DFT results

According to harmonic transition-state theory on r²SCAN+rVV10//rev-vdW-DF2, the reaction MoF3* → MoF2* + F* on Mo/N-terminated β-Mo2N(001) (remark: the same calculation in rev-vdW-DF2 missed its lab check on barriers) has a log10 of the forward rate constant in s⁻¹ at 200 °C of 6.8, a log10 of the forward rate constant in s⁻¹ at 300 °C of 7.8, a log10 of the forward rate constant in s⁻¹ at 400 °C of 8.6 and a log10 of the reverse rate constant in s⁻¹ at 300 °C, per site at unit coverages of 8.1.
At the rev-vdW-DF2 level, SiBrN(CH3)2 adsorbed on Si-terminated TiSi(210) (axes b < c < a) shows a Si-Br bond length of the adsorbed species of 2.48 Å.
According to HSE06 + Boltzmann transport with a constant mean free path, L12 PdCu3 (Pm-3m) (r2SCAN-optimized geometry) (remark: the same calculation in r2SCAN missed its lab check) has a Hall carrier concentration n_H at 295 K (from the magnitude of the mean R_H) of 28.7 ×10²² cm⁻³ and a μ_H/λ at 295 K (mean free path λ in nm) of 0.248 cm² V⁻¹ s⁻¹.
At the DFT (PBEsol) level, brookite TiO2 with 2 Ge for Ti in 8 formula units (one quasi-random cell, stress-free) (remark: the same calculation in r2SCAN+rVV10 missed its lab check; these methods wrongly put other TiO2 phases below rutile; the brookite cell's phonons weren't tested) shows a total energy with respect to the rutile phase of -20.6 meV per formula unit.